Simulation summary

Q: What does r²SCAN+D3(BJ) give for WTaS3Se (P3m1)?
A: The lattice parameter along the a axis is 3.279 Å and the cell length c is 12.44 Å.

Task: estimate the DFT-LDA result for a substitutional Si impurity at the Ga site (next to 1 As and 3 P) in trigonal AlGa₂P₂As (No. 156) (1 of 8 replaced).
Answer: lattice parameter along the a axis 3.882 Å, cell length c 9.420 Å, ⟨d⟩ from the doped site to its 4 NNs 2.317 Å and lattice volume change on a per-atom basis -0.402 %

Q: What does DFT (PBEsol) give for trigonal Al₆PAs₅ (No. 156)?
A: The lattice parameter along the a axis is 3.993 Å and the cell length c is 19.55 Å.

Q: What does DFT (PBE) give for a substitutional P impurity at the Se site in trigonal PdTeSe (No. 156) (1 of 9 replaced)?
A: The lattice parameter along the a axis is 3.952 Å, the cell length c is 4.968 Å, the ⟨d⟩ from the doped site to its 3 NNs is 2.460 Å and the lattice volume change on a per-atom basis is -0.936 %.